Computed values

crystal  space group  system  method  remark  result
monoclinic Mg8SeSTe6  Pm, no. 6  uniaxial [010] strain of +2%  HSE06  without LO-TO splitting  highest zone-center phonon 311 cm-1
monoclinic AlB3PNAs2  Cm, no. 8  -  M11-L  -  density of states within about 0.4 eV of the Fermi level 0.045 states/eV per atom